{"formula": "Ba7Cl2F12", "sg": "P-6", "case": "absolute temperature 300 K", "xc": "r²SCAN", "grain-interior phonon thermal conductivity parallel to a at 100 nm grain size [W/m·K]": 0.86, "lattice thermal conductivity κL of an individual 100 nm crystallite along the b axis [W/m·K]": 0.86, "lattice thermal conductivity along the c axis within a single 100 nm grain [W/m·K]": 1.1}
{"formula": "YBi2ScO6", "sg": "R3", "xc": "r²SCAN", "static k value": 30}
{"formula": "NbAs", "sg": "P-6m2", "xc": "r²SCAN", "average frequency weighted by the Nb partial VDOS [cm^-1]": 203, "average frequency weighted by the As partial VDOS [cm^-1]": 207}
{"formula": "Ca8N4S", "sg": "F-43m", "xc": "r²SCAN", "largest electro-optic tensor element rij [pm/V]": 3.06, "maximum electro-optic figure of merit n³r [pm/V]": 63.9, "maximum n³r/ε with ε along the applied field [pm/V]": 4.22, "refr. index": 2.755}
{"formula": "La3NSe3", "sg": "Pnma", "xc": "r2SCAN+rVV10 and r2SCAN", "effective longitudinal optical phonon frequency [meV]": 32}
{"formula": "BaTiGe2O7", "sg": "C2", "case": "absolute temperature 600 K", "xc": "r²SCAN", "frequency ω at which the normalized cumulative κL reaches 50% [cm^-1]": 78, "frequency ω at which the normalized cumulative κL reaches 90% [cm^-1]": 336}
{"formula": "Mo2Se3S", "sg": "P3m1", "xc": "r²SCAN", "rms displacement of S along one axis at 0 K [pm]": 4.5, "rms displacement of S along one axis at 300 K [pm]": 7.6, "rms displacement of Se along one axis at 0 K [pm]": 3.7, "rms displacement of Se along one axis at 300 K [pm]": 7.5, "rms displacement of Mo along one axis at 0 K [pm]": 3.2, "rms displacement of Mo along one axis at 300 K [pm]": 6.6}
{"formula": "ordered Ba0.5Sr0.5ZnOTe", "sg": "P3m1", "xc": "r²SCAN", "remark": "without LO-TO splitting", "highest-frequency Γ mode without LO–TO splitting [cm^-1]": 579}